{"formula": "ScNi5", "sg": "P6/mmm", "xc": "DFT (PBEsol)", "electronic density of states near the Fermi level (within about 0.2 eV) [states/eV per atom]": 0.971, "spin polarization near the Fermi level [%]": -33.75, "largest on-site spin moment [μB]": 0.390}
{"formula": "CsGaS2-mC16", "case": "(001) in-plane biaxial strain of -2.4%", "xc": "DFT (LDA)", "remark": "doubtful: it includes the strain energy of another functional's geometry", "elastic strain energy [meV per atom]": -11.46}
{"formula": "monoclinic B6N5P", "sg": "Cm", "case": "(001) in-plane biaxial strain of -1.2%", "xc": "HSE06@PBE", "computed direct gap Eg,dir [eV]": 3.036}
{"formula": "orthorhombic TiBi2S6", "sg": "Fdd2", "case": "under biaxial strain of +1.5% in the (001) plane, other dimensions fixed", "xc": "DFT (PBE)", "mean nearest-neighbor separation [Å]": 2.252, "minimum first-shell distance around Bi [Å]": 2.510, "maximum first-shell Bi–neighbour separation r_max [Å]": 2.715}
{"formula": "Hf5NbN6", "sg": "P-3m1", "case": "-1% biaxial strain in the (0001) plane", "xc": "DFT (LDA)", "volume [Å³ per atom]": 11}
{"formula": "orthorhombic perovskite potassium metaniobate", "case": "ε_[100] = -2%, uniaxial", "xc": "PET-OMAD-S+D3(BJ) (machine-learned potential)", "elastic strain energy [meV per atom]": 5.096, "uniaxial stress (tension positive) [GPa]": -6.174}
{"formula": "cubic MgCo22C6", "sg": "Fm-3m", "xc": "DFT (PBE)", "ΔEf [eV/atom]": 0.1}
{"formula": "tetragonal lanthanum orthoniobate", "case": "under biaxial strain of +1.5% in the (001) plane, other dimensions fixed", "xc": "DFT (PBE)", "lowest optical-branch frequency at the BZ center (negative for an imaginary mode) [cm-1]": 98.47}
{"formula": "orthorhombic Ag3Sb", "sg": "Pmm2", "case": "uniaxial [001] strain of +2%, laterally clamped", "xc": "DFT (r2SCAN)", "computed energy gap [eV]": 0.0, "experimental value": "unstrained Ag3Sb (phase not stated): band gap = 0 eV (metallic, no gap)"}
{"formula": "Ti3Bi", "sg": "P63/mmc", "case": "-1% biaxial strain in the (0001) plane", "xc": "DFT (PBE)", "volume [Å³ per atom]": 19}
{"formula": "trigonal Ag3Bi2ScSe6", "sg": "P-3m1", "xc": "PET-MAD-S 1.6 (machine-learned potential)", "Hill-averaged shear modulus GH [GPa]": 19.53, "polycrystalline Young's modulus (Hill) [GPa]": 52.94, "elastic stiffness constant C11 [GPa]": 98.49, "elastic stiffness constant C12 [GPa]": 47.20, "elastic stiffness constant C13 [GPa]": 46.09, "elastic stiffness constant C33 [GPa]": 76.48}
{"formula": "CoAl3", "sg": "P4/mmm", "case": "+2.4% biaxial strain in the (001) plane", "xc": "r2SCAN+rVV10", "remark": "doubtful", "elastic strain energy [meV per atom]": 11.07}